Computed values

formula, symmetry, system, method, result
TiB2, P6/mmm, "Cr migration by the vacancy mechanism, on Ti's site, paired with a vacancy of Ti", PBEsol on r2SCAN geometries, μ(Cr) at the transition state 0 Bohr magnetons
CoSi2, Fm-3m, interstitial Cr, optB86b-vdW on r2SCAN geometries, magnetic moment on the Cr atom 1.23 Bohr magnetons